First-principles data

Crystal  Space group  Method  Result
BaIrSi  Cmce  r2SCAN  average QTAIM atomic volume of Ba 28.2 Å3; average QTAIM atomic volume of Ir 33.7 Å3; average QTAIM atomic volume of Si 17.1 Å3
LaSc2S4  Cmcm  r2SCAN  average QTAIM atomic volume of La 20.6 Å3; average QTAIM atomic volume of Sc 10.5 Å3; average QTAIM atomic volume of S 26.8 Å3
Ag2Al  Cm  r2SCAN  average QTAIM atomic volume of Ag 18.7 Å3; average QTAIM atomic volume of Al 12.3 Å3
Suzuki-type Li6MgBr8  -  r2SCAN  average QTAIM atomic volume of Li 3.9 Å3; average QTAIM atomic volume of Mg 5.8 Å3; average QTAIM atomic volume of Br 37.6 Å3
Ag2CuSiS4  I-4  r2SCAN  average QTAIM atomic volume of Ag 20.9 Å3; average QTAIM atomic volume of Cu 13.4 Å3; average QTAIM atomic volume of Si 6.0 Å3; average QTAIM atomic volume of S 25.0 Å3
La2Al4O9  Pbam  r2SCAN  average QTAIM atomic volume of La 19.3 Å3; average QTAIM atomic volume of Al 3.4 Å3; average QTAIM atomic volume of O 14.4 Å3
CrMnGaN  P-3m1  r2SCAN  average QTAIM atomic volume of Cr 10.0 Å3; average QTAIM atomic volume of Mn 10.1 Å3; average QTAIM atomic volume of Ga 16.9 Å3; average QTAIM atomic volume of N 9.8 Å3
SrP3N6H  P21/c  r2SCAN  average QTAIM atomic volume of Sr 18.1 Å3; average QTAIM atomic volume of P 3.4 Å3; average QTAIM atomic volume of N 16.3 Å3; average QTAIM atomic volume of H 2.5 Å3
BaAgCuCl5  C2/c  r2SCAN+U+rVV10  average QTAIM atomic volume of Ag 18.5 Å3; average QTAIM atomic volume of Ba 27.1 Å3; average QTAIM atomic volume of Cu 14.0 Å3; average QTAIM atomic volume of Cl 29.4 Å3
YSb2  C2/m  r2SCAN+rVV10  average QTAIM atomic volume of Y 16.8 Å3; average QTAIM atomic volume of Sb 32.9 Å3
NaBaZr2F11  I41/a  r2SCAN  average QTAIM atomic volume of Na 8.7 Å3; average QTAIM atomic volume of Ba 23.6 Å3; average QTAIM atomic volume of Zr 9.3 Å3; average QTAIM atomic volume of F 13.5 Å3
Ca2Te3O8  P-1  r2SCAN  average QTAIM atomic volume of Ca 11.9 Å3; average QTAIM atomic volume of Te 20.0 Å3; average QTAIM atomic volume of O 15.8 Å3
BaAgAuF6  C2  r2SCAN  average QTAIM atomic volume of Ag 18.5 Å3; average QTAIM atomic volume of Ba 25.1 Å3; average QTAIM atomic volume of Au 16.3 Å3; average QTAIM atomic volume of F 15.2 Å3
GaAlN2  P3m1  r2SCAN  average QTAIM atomic volume of Ga 9.0 Å3; average QTAIM atomic volume of Al 3.9 Å3; average QTAIM atomic volume of N 15.4 Å3
Sc6Ni2Ag  Immm  r2SCAN  average QTAIM atomic volume of Sc 15.2 Å3; average QTAIM atomic volume of Ni 25.6 Å3; average QTAIM atomic volume of Ag 36.5 Å3
Rb2K3NpO6  C2/m  r2SCAN  average QTAIM atomic volume of Rb 25.3 Å3; average QTAIM atomic volume of K 21.2 Å3; average QTAIM atomic volume of Np 13.4 Å3; average QTAIM atomic volume of O 17.2 Å3
HfVAl  Amm2  r2SCAN  average QTAIM atomic volume of Hf 17.1 Å3; average QTAIM atomic volume of V 16.2 Å3; average QTAIM atomic volume of Al 18.2 Å3
Sc4P3Se  Cmmm  r2SCAN  average QTAIM atomic volume of Sc 10.7 Å3; average QTAIM atomic volume of P 27.5 Å3; average QTAIM atomic volume of Se 27.9 Å3
NaTlTeBr6  P-31c  r2SCAN+rVV10  average QTAIM atomic volume of Na 9.5 Å3; average QTAIM atomic volume of Tl 32.3 Å3; average QTAIM atomic volume of Te 19.8 Å3; average QTAIM atomic volume of Br 41.0 Å3
Ag5ZnAl  Cmcm  r2SCAN  average QTAIM atomic volume of Ag 19.0 Å3; average QTAIM atomic volume of Zn 14.5 Å3; average QTAIM atomic volume of Al 10.4 Å3
MgAu14Zn  P4/mmm  r2SCAN  average QTAIM atomic volume of Mg 5.5 Å3; average QTAIM atomic volume of Au 18.5 Å3; average QTAIM atomic volume of Zn 11.5 Å3
HfTi2TaN4  P2/m  r2SCAN  average QTAIM atomic volume of Hf 10.4 Å3; average QTAIM atomic volume of Ti 8.0 Å3; average QTAIM atomic volume of Ta 11.0 Å3; average QTAIM atomic volume of N 11.3 Å3
Ba6N3Br2Cl  C2/m  r2SCAN+rVV10  average QTAIM atomic volume of Ba 27.6 Å3; average QTAIM atomic volume of N 21.6 Å3; average QTAIM atomic volume of Br 37.7 Å3; average QTAIM atomic volume of Cl 34.0 Å3
TiPdPtZn  I-4m2  r2SCAN  average QTAIM atomic volume of Ti 9.4 Å3; average QTAIM atomic volume of Pd 16.9 Å3; average QTAIM atomic volume of Pt 20.4 Å3; average QTAIM atomic volume of Zn 11.7 Å3
RbYbSiS4  P212121  r2SCAN+rVV10  average QTAIM atomic volume of Rb 28.4 Å3; average QTAIM atomic volume of Yb 14.7 Å3; average QTAIM atomic volume of Si 5.3 Å3; average QTAIM atomic volume of S 31.5 Å3
TiFe4P2  P42/mnm  r2SCAN  average QTAIM atomic volume of Ti 10.4 Å3; average QTAIM atomic volume of Fe 10.8 Å3; average QTAIM atomic volume of P 16.2 Å3
Ag2Au7Al2  Imm2  r2SCAN  average QTAIM atomic volume of Ag 16.3 Å3; average QTAIM atomic volume of Au 20.6 Å3; average QTAIM atomic volume of Al 6.8 Å3
Gd2Fe17C3  R-3m  r2SCAN  average QTAIM atomic volume of Gd 16.0 Å3; average QTAIM atomic volume of Fe 12.5 Å3; average QTAIM atomic volume of C 10.5 Å3
Ca5CdO6  C2/m  r2SCAN  average QTAIM atomic volume of Ca 11.5 Å3; average QTAIM atomic volume of Cd 15.3 Å3; average QTAIM atomic volume of O 15.1 Å3
V5W4Al  P4/mmm  r2SCAN  average QTAIM atomic volume of V 10.8 Å3; average QTAIM atomic volume of W 19.2 Å3; average QTAIM atomic volume of Al 13.9 Å3
Mg2MnRhAs2  Ibam  r2SCAN  average QTAIM atomic volume of Mg 6.2 Å3; average QTAIM atomic volume of Mn 12.5 Å3; average QTAIM atomic volume of Rh 19.9 Å3; average QTAIM atomic volume of As 28.7 Å3
Sr2OSe  P4/nmm  r2SCAN+rVV10  average QTAIM atomic volume of Sr 18.8 Å3; average QTAIM atomic volume of O 15.9 Å3; average QTAIM atomic volume of Se 44.3 Å3